| Crystal | Space group | System | Theory | Remark | Result |
|---|---|---|---|---|---|
| 3-layer MoSe2 with AbA CaC AbA stacking | - | stacking listed bottom to top, anions in uppercase, symmetric dual-gate doping, electronic temperature 300 K, fixed atomic positions, step = top minus bottom vacuum potential, both extrapolated to the midplane between the outermost atoms | rev-vdW-DF2 with spin-orbit coupling | the same calculation in r2SCAN+rVV10 missed its lab check | potential step at a hole density of 3×10¹³ cm⁻² 0.0 mV; potential step at a hole density of 1×10¹³ cm⁻² 0.0 mV; potential step at a hole density of 0.3×10¹³ cm⁻² 0.0 mV; electrostatic potential jump in the absence of free carriers 0.0 mV; Δφ (0.3×10¹³ electrons/cm²) 0.0 mV; Δφ (1×10¹³ electrons/cm²) 0.0 mV |
| polar orthorhombic (Pca21) HfO2 with Mg on 3.12% of the cation sites and compensating vacancies on 1.56% of the O sites | - | stress-free, one quasi-random Hf31MgO63 cell, uniform polarization reversal through the tetragonal structure | r²SCAN | the same calculation in r2SCAN+rVV10 missed its lab check; real films switch at far lower fields | Ec,int from the path's maximum slope, forward direction 18.4 MV/cm; intrinsic coercive field from the maximum slope of the switching path, backward 14.0 MV/cm |
| a-InZnO (In:Zn = 5:1) | - | O atom (bonded to 3 In; 3.97 Å from the defect) at interstitial H (charge -1; as a hydroxyl; nearest metals In at 2.4 Å, In at 2.7 Å, In at 2.7 Å, In at 2.7 Å and In at 2.8 Å) | LAK on r²SCAN geometries | such values missed their lab check; a learned potential made the glass; it may ionize in a larger cell; metals trap two of the electrons, and in HSE06 such forms are almost never as stable as charge +1 | ¹⁷O quadrupolar coupling constant C_Q 5.00 MHz |
| the first transition state in the aqueous cleavage of the Si-O bond of Si(C2H5)(OH)2-OSiH3 (a cluster model of a low-k film or a silane's monolayer) by OH⁻ | - | 3 further explicit waters, etchant at 1 mol/L, associative path; at this point: Si-O forms | B3LYP-D4/C-PCM | - | Si–O distance to the leaving group 1.699 Å; imag. freq. (abs. value) 170 cm^-1; r(Si–O, forming) 2.346 Å; angle of the bond being formed to the leaving-group bond 173 ° |
| amorphous InGaZnO4 quenched at 3 K/ps | - | O atom (neighbours Ga at 1.84 Å (which has 5 O), Zn at 2.01 Å (4 O), In at 2.13 Å (6 O), In at 2.30 Å (5 O); 3.32 Å from the defect) at an O vacancy holding one H (charge -1; as H on metal; the missing O was bonded to 2 In and 1 Ga; nearest metals Ga at 1.7 Å, In at 1.8 Å, In at 2.2 Å, Ga at 3.3 Å and Zn at 3.5 Å) | HSE06 ΔSCF on r²SCAN geometries | not checked against measurements; a learned potential made the glass; it may ionize in a larger cell; metals trap two of the electrons, and in HSE06 such forms are almost never as stable as charge +1; without the cell's charged background, about 0.2 eV higher per unit of positive charge | O 1s core-level shift (CLS) from the mean O binding energy in the pristine film -0.19 eV |
| the reaction CH3CH(CH3)OH* → CH3CH(CH3)O* + H* on Rh(111) precovered with 9.9 CO per nm² | - | 1.01 nm² cell | rev-vdW-DF2 | this method missed its lab check on clean surfaces' barriers | activation energy from the adsorbed reactant 1.41 eV; transition-state energy relative to the gas-phase reactant 0.69 eV; ΔETS relative to the clean surface (gas-phase reference for both) 0.72 eV |
| Al(C2H5)2(EtCp) adsorbed on Al/Ni-terminated NiAl(110) | - | - | optB88-vdW//rev-vdW-DF2 | the same calculation in rev-vdW-DF2 missed its lab check on binding energies; a bond is so stretched that an adsorbate may be little more than its pieces; some starts fell apart, so it may be short-lived | Gibbs adsorption energy within the harmonic approximation at 200 °C and 10 Pa 0.13 eV; Gibbs adsorption energy within the harmonic approximation at 300 °C and 10 Pa 0.44 eV; Gibbs adsorption energy within the harmonic approximation at 400 °C and 10 Pa 0.74 eV |
| Al2O3 on In0.5Ga0.5As(001) with As termination | - | mean line of the regular In atoms inside the In0.5Ga0.5As in a stack | r²SCAN ΔSCF on HSE06 geometries | one small model of the interface; the alloy is an ordered stand-in | In 3d core-electron binding energy shift (ΔCEBE) from gas-phase InCl3 (vacuum-level reference) to the solid (In0.5Ga0.5As VBM reference) -9.26 eV |
| single Ru impurity in OSG (SiCOH) with a CH3/Si ratio of 1 | - | charge state 0, averaged over cells | r²SCAN | not checked against measurements; the glass is a bond-switching model; a saddle is unconfirmed; a lower path may be missing; an electronic state is unsure | effective migration barrier over 10 Å, measured from the lowest site 3.37 eV |
| the gas-phase dissociative electron attachment e⁻ + AsH(NH2) → As(NH2)⁻ + H | - | - | ωB97M-V//ωB97X-D3(BJ) | not checked against measurements | thermochemical threshold at 0 K 2.19 eV |
| the gas-phase reaction HCl + cyclo[CH2SiH2CH2SiH2] → CH3SiH2CH2SiH2Cl | - | second reactant: a molecular model of a carbosilane ring of two Si; surface modeled: a low-k organosilicate | transition-state theory with Eckart tunneling on ωB97M-V//ωB97X-D3(BJ) | not checked against measurements | log10 of the bimolecular rate constant in cm³/(molecule·s) at 100 °C (high-pressure limit) -28.7; log10 of the bimolecular rate constant in cm³/(molecule·s) at 200 °C (high-pressure limit) -25.3; log10 of the bimolecular rate constant in cm³/(molecule·s) at 300 °C (high-pressure limit) -23.0; log10 of the bimolecular rate constant in cm³/(molecule·s) at 400 °C (high-pressure limit) -21.4 |
| gaseous SiF(SH) | - | name: fluoro(sulfanyl)silicon | ωB97X-D3(BJ) | - | harmonic frequency 1 of 6 (lowest to highest) 248 cm^-1; harmonic frequency 2 of 6 (lowest to highest) 381 cm^-1; harmonic frequency 3 of 6 (lowest to highest) 523 cm^-1; harmonic frequency 4 of 6 (lowest to highest) 744 cm^-1; harmonic frequency 5 of 6 (lowest to highest) 850 cm^-1; harmonic frequency 6 of 6 (lowest to highest) 2746 cm^-1 |
| gas-phase ion-pair formation e⁻ + SnMe(vinyl) → Sn(vinyl)⁺ + CH3⁻ + e⁻ | - | - | B2GP-PLYP-D3(BJ)//ωB97X-D3(BJ) | not checked against measurements | thermochemical threshold at 0 K 9.06 eV |
| HCN(ads) → CN(ads) + H(ads) on NiSi(111) with mixed Ni/Si termination | - | - | optB88-vdW//rev-vdW-DF2 | not checked against measurements | ΔE of reaction with adsorbates at infinite separation 0.44 eV |
| In-Ga-Zn oxide (amorphous, 3:2:1 metal atomic ratio) | - | O atom (bonded to 1 In, 1 Ga and 1 Zn; 3.29 Å from the defect) at an O vacancy holding one H (charge -1; as H on metal; the missing O was bonded to 3 In and 1 Ga; nearest metals Ga at 1.6 Å, In at 1.7 Å, In at 2.3 Å, In at 2.5 Å and Ga at 3.7 Å) | r²SCAN | such values missed their lab check; a learned potential made the glass; it may ionize in a larger cell; metals trap two of the electrons, and in HSE06 such forms are almost never as stable as charge +1 | ¹⁷O quadrupolar coupling constant C_Q 4.90 MHz; asymmetry parameter η of the electric field gradient tensor 0.17 |
| (100) 180° domain wall in tetragonal Pb0.667Sr0.333TiO3 | - | single random configuration of 180 sites | r²SCAN+rVV10 | - | d_mean(Pb) inside a domain 2.813 Å; d_mean(Sr) inside a domain 2.774 Å; d_mean(Ti) inside a domain 1.981 Å; mean bond length of Pb at the wall 2.792 Å; mean bond length of Sr at the wall 2.768 Å; mean bond length of Ti at the wall 1.977 Å |
| bare Mo(110) surface | - | imidazole adsorbed, 1.12 nm² supercell | RPBE//r²SCAN+rVV10 | not checked against measurements | molecular E_ads, negative for exothermic adsorption -0.92 eV |
| Cl-terminated Si(110) | - | reaction H(g) + Cl* → HCl(g) (abstraction by a radical) at a surface Si atom, 1.25 nm² surface cell | transition-state theory on HSE06-D3(BJ)//r²SCAN+rVV10 with a CCSD(T) cluster correction | r2SCAN+rVV10 missed its lab check on barriers; includes the strain of a crowded layer | log rate (base 10, s⁻¹ per free site) with the gas at 1 Torr as the initial state, at 400 °C 2.5; log rate (base 10, s⁻¹ per free site) with the gas at 1 Torr as the initial state, at 600 °C 3.3; log rate (base 10, s⁻¹ per free site) with the gas at 1 Torr as the initial state, at 800 °C 3.8; log rate (base 10, s⁻¹ per free site) with the gas at 1 Torr as the initial state, at 1000 °C 4.2 |
| bixbyite In2O3 | #206 | F_O-N_O pair, charge +1, spin 1/2, about C1 symmetry, nucleus: In with 5 O at 2.17 to 2.21 Å and 1 N at 2.21 Å, 2.21 Å from the atom with the most spin | DD-PBE0 on HSE06 geometries | - | indium-115 quadrupole coupling constant eQV_zz/h 167 MHz; site spin magnetisation (Voronoi-cell integration) -0.003 electrons |
| amorphous SiO2 with 4.1 Si-CH3 per nm² | - | tricarbonyl(trimethylenemethane)ruthenium adsorbed, 1.45 nm² cell | optB88-vdW//r²SCAN+rVV10 | not checked against measurements; one patch of a glass that a learned potential made; the slab may have a lower form | molecular E_ads, negative for exothermic adsorption -0.71 eV |
| the reaction CH3C(O)O* → CH2C(O)O* + H* on Cu(111) | - | - | r²SCAN+rVV10//rev-vdW-DF2 | not checked against measurements | ΔE of reaction with adsorbates at infinite separation 0.90 eV |
| a free-standing (110) film of 6 cation layers cut from tetragonal (P42/nmc) Hf0.5Zr0.5O2 | - | indexed on a 3.6 × 3.6 × 5.2 Å cell, Hf and Zr in alternate planes, with 1 HF taken up on each face per 26 Å² cell | one-shot HSE06 on r²SCAN+rVV10 orbitals and geometries | this method missed its lab check; it may have no barrier to the lower form; sensitive to the arrangement of H; only metastable; the k-mesh can miss a band edge | IE from the bulk valence band edge (two-face mean) 8.84 eV |
| GaAs | #216 | Cu substituting for Ga at the Ga core of a 90° Shockley partial, Burgers vector 1/6⟨112⟩, line along ⟨110⟩, glide plane (111), core structure: glide set, with the double-period reconstruction, one defect per 16.0 Å of line | r²SCAN | - | distance between Cu and its closest neighboring atom at the core, charge 0 2.32 Å; Löwdin charge on Cu at the dislocation core in charge state 0 0.75 e; lowest-energy site to core center distance (q = 0) 3.0 Å; ΔV/V (Voronoi) of its most favorable site in the clean core (q = 0) 3.8 % |
| gaseous CoBr(CO)3 | - | name: bromotricarbonylcobalt | PBE0-D3(BJ)//ωB97X-D3(BJ) | not checked against measurements; a ground state's spin is unsure | IE_v 8.85 eV; adiabatic ionization energy (AIE) 8.48 eV; adiabatic electron affinity EA_ad 2.02 eV |